Simulation summary

| compound | space group | functional | remark | result |
|---|---|---|---|---|
| La₃AsO₆ | Cmc2₁, no. 36 | r2SCAN | has imaginary modes | largest imaginary phonon frequency -61 cm^-1; ω_max 701 cm^-1; maximum longitudinal phonon frequency at the Gamma point 699 cm^-1 |
| Ba₂ScInS₅ | Cmc2₁, no. 36 | r²SCAN+rVV10 | - | ω_max 366 cm^-1; maximum longitudinal phonon frequency at the Gamma point 364 cm^-1; mean phonon frequency 179 cm^-1; θD (from mean phonon frequency) 343 K; maximum phonon gap width Δω_max 0 cm^-1; ZPE 33.2 meV/atom |